| Crystal | Space group | Case | Method | Remark | Result | expt. |
|---|---|---|---|---|---|---|
| CoAuSi2 | Pmc21 | - | PET-OMat-S (machine-learned potential) | - | bulk modulus 137 GPa | - |
| zinc-blende GaAs | F-43m | (110) surface, 16.3 Å film | WC | doubtful: it includes the strain energy of another functional's geometry | surface energy 0.72 J/m2 | surface energy = 0.86 J/m² (zinc-blende, (110) face) |